Computed values

Mg2PtSn2 (P-1) / r²SCAN / shear modulus: 14.8 GPa / elastic modulus (E): 41.0 GPa / Poisson's coefficient ν: 0.38 / ρ: 7.26 g cm⁻³ / bulk modulus B: 55.2 GPa / universal anisotropy index (5G_V/G_R + K_V/K_R − 6): 6.8
FeIr4V5 (P4/mmm, tetragonal), Mössbauer signal from 193Ir nuclei / r²SCAN / site-averaged isomer shift δ_IS (rel. to Ir metal): 1.29 mm/s
AlCoMn2 (P4mm, tetragonal) / r²SCAN / V/N: 13 Å³/atom
LiO6TiV2 (P1, triclinic) / r2SCAN+U / magnetic moment at the Ti site: 0.05 Bohr magnetons
IrZn2 (Pnma, orthorhombic) / r²SCAN / average interband dielectric loss factor ε″ over the 800–2500 nm band: 25
Au2FORb6 (R-3m, rhombohedral) / r2SCAN+rVV10 / mean atoms-in-molecules (AIM) basin volume for Rb: 29.3 Å^3 / mean atoms-in-molecules (AIM) basin volume for Au: 55.5 Å^3 / mean atoms-in-molecules (AIM) basin volume for O: 18.5 Å^3 / mean atoms-in-molecules (AIM) basin volume for F: 16.2 Å^3
AgIn12Mg3 (P4/mmm, tetragonal) / r²SCAN / mean atoms-in-molecules (AIM) basin volume for Mg: 8.5 Å^3 / mean atoms-in-molecules (AIM) basin volume for Ag: 22.1 Å^3 / mean atoms-in-molecules (AIM) basin volume for In: 28.1 Å^3
As2Au2Ba (C2/m, monoclinic) / r²SCAN / V/N: 24 Å³/atom
Sc3Ni2Ir (P4/mmm) / r²SCAN / wavelength of the reflectance dip: 500 nm / reflectivity at the bottom of the spectral dip: 33 %
BaSe2Zn (P4_2/m, tetragonal) / r2SCAN+rVV10 / elastic stiffness C11: 41.5 GPa / elastic stiffness C12: 13.3 GPa / elastic stiffness C13: 21.9 GPa / elastic stiffness C33: 54.4 GPa / elastic stiffness C44: 17.4 GPa / elastic stiffness C66: 8.0 GPa
lithiomarsturite (Ca2HLiMn2O15Si5) / r2SCAN+U / H quadrupolar coupling magnitude: 0.103 MHz / position of the highest-frequency peak in the hydrogen NQR spectrum: 0.082 MHz
As2Cu4Sr (R-3m, rhombohedral) / r²SCAN / CIE L*: 75 / CIE a*: -2 / CIELAB b*: 4 / CIELAB chroma: 5